Computed values

| Formula | Case | Functional | Remark | Result |
|---|---|---|---|---|
| amorphous InGaO_x (In/Ga = 3/1) | O atom (of those within 4 Å) whose 1s level changes most at an O vacancy (charge 0) | r2SCAN with half a core hole | such values missed their lab check; a learned potential made the glass; some sites may ionize in a larger cell; some sites aren't minima in HSE06; some sites include a lasting rearrangement of the glass | O K-edge XAS onset shift vs. the same atom without the defect (mean of 14 sites) -0.43 eV; shift in the O K-edge onset energy relative to the same atom in the defect-free structure, lowest value among 14 sites -1.16 eV; maximum signed shift among 14 sites of the O K-edge NEXAFS onset from that of the same atom in the defect-free cell 0.28 eV; O K-edge onset shift std. dev. (1σ, 14 sites) 0.39 eV; ΔE_onset at the O K absorption edge (same atom, with defect minus without), mean over the 5 sites with 2 In + 1 Ga coordination -0.35 eV; shift of the onset of the O K-edge absorption (relative to the same atom without the defect, mean over the 4 sites where it's bonded to 3 In) -0.55 eV |
| amorphous In-Ga oxide (In:Ga = 1:1) | O atom (neighbours Ga at 1.86 Å (which has 4 O), Ga at 1.90 Å (4 O), Ga at 1.92 Å (4 O); 2.61 Å from the defect) at an O vacancy (charge 0; the missing O was bonded to 2 In and 1 Ga; nearest metals In at 1.6 Å, In at 1.8 Å, Ga at 2.2 Å, Ga at 3.6 Å and Ga at 3.7 Å) | r2SCAN with a full core hole | such values missed their lab check; a learned potential made the glass | O K-edge absorption onset shift relative to the same atom without the defect 0.00 eV; O K-edge absorption centroid shift relative to the same atom without the defect -0.21 eV |
| a-InGaZnO₄ | O atom (neighbours Ga at 1.81 Å (which has 4 O), Zn at 1.96 Å (4 O), In at 2.00 Å (4 O); 2.56 Å from the defect) at an O vacancy (charge +2; the missing O was bonded to 2 In and 1 Zn; nearest metals In at 2.0 Å, In at 2.1 Å, Zn at 2.8 Å, Zn at 3.5 Å and Ga at 3.6 Å) | r2SCAN with half a core hole | such values missed their lab check; a learned potential made the glass; includes a lasting rearrangement of the glass | O K-edge absorption onset shift relative to the same atom without the defect -0.81 eV; O K-edge absorption centroid shift relative to the same atom without the defect -0.09 eV |
| amorphous oxide with a metal composition of In:Ga:Zn = 4:1:1 | O atom (neighbours Ga at 1.82 Å (which has 4 O), Zn at 1.85 Å (4 O), In at 2.22 Å (4 O); 3.37 Å from the defect) at an O vacancy (charge 0; the missing O was bonded to 3 In and 1 Ga; nearest metals Ga at 1.5 Å, In at 1.8 Å, In at 2.3 Å, In at 2.8 Å and In at 3.8 Å) | r2SCAN with a full core hole | such values missed their lab check; a learned potential made the glass | O K-edge absorption onset shift relative to the same atom without the defect -0.23 eV; O K-edge absorption centroid shift relative to the same atom without the defect 0.07 eV |
| amorphous In-Ga-Zn oxide (In:Ga:Zn = 10:1:1) | O atom (of a hydroxyl; neighbours In at 2.07 Å (which has 6 O), In at 2.26 Å (6 O); H at 0.984 Å; 0.98 Å from the defect) at interstitial H (charge +1; as a hydroxyl; nearest metals Ga at 2.4 Å, In at 2.6 Å, In at 2.9 Å, In at 3.1 Å and In at 3.3 Å) | r2SCAN with half a core hole | such values missed their lab check; a learned potential made the glass; includes a lasting rearrangement of the glass | O K-edge absorption onset shift relative to the same atom without the defect 2.35 eV; O K-edge absorption centroid shift relative to the same atom without the defect 1.64 eV |
| amorphous oxide with a metal composition of In:Ga:Zn = 1:2:1 | O atom (neighbours Ga at 1.88 Å (which has 4 O), Ga at 1.94 Å (4 O), In at 2.16 Å (5 O), Zn at 2.29 Å (4 O); 2.33 Å from the defect) at an O vacancy (charge +2; the missing O was bonded to 2 Ga and 1 Zn; nearest metals Zn at 2.2 Å, Ga at 2.3 Å, Ga at 2.3 Å, Ga at 3.0 Å and Ga at 3.2 Å) | LAK with a full core hole on r2SCAN geometries | such values missed their lab check; a learned potential made the glass | O K-edge absorption onset shift relative to the same atom without the defect -0.09 eV; O K-edge absorption centroid shift relative to the same atom without the defect -0.45 eV |
| amorphous oxide with a metal composition of In:Ga:Zn = 1:3:6 | O atom (neighbours Ga at 1.82 Å (which has 4 O), Zn at 1.95 Å (4 O), Zn at 1.99 Å (4 O); 2.77 Å from the defect) at an O vacancy (charge +2; the missing O was bonded to 1 In, 2 Ga and 1 Zn; nearest metals Zn at 2.3 Å, In at 2.6 Å, Ga at 2.8 Å, Ga at 2.9 Å and Ga at 3.1 Å) | r2SCAN with a full core hole | such values missed their lab check; a learned potential made the glass | O K-edge absorption onset shift relative to the same atom without the defect -0.49 eV; O K-edge absorption centroid shift relative to the same atom without the defect -0.41 eV |
| amorphous oxide with a metal composition of In:Ga:Zn = 4:2:3 | O atom (of a hydroxyl; neighbours In at 2.08 Å (which has 6 O), In at 2.18 Å (5 O), Zn at 2.27 Å (5 O); H at 1.010 Å; 1.01 Å from the defect) at interstitial H (charge +1; as a hydroxyl; nearest metals Zn at 2.5 Å, Zn at 2.5 Å, In at 2.5 Å, Ga at 2.8 Å and Ga at 2.8 Å) | r2SCAN with half a core hole | such values missed their lab check; a learned potential made the glass | O K-edge absorption onset shift relative to the same atom without the defect 1.26 eV; O K-edge absorption centroid shift relative to the same atom without the defect 1.49 eV |